DFT results

crystal	symmetry	case	theory	density of states within about 0.2 eV of the Fermi level [states/eV per atom]
AgAl₃Ti	P3m1	in the unit cell of TiCuAl₃	optB86b-vdW	0.587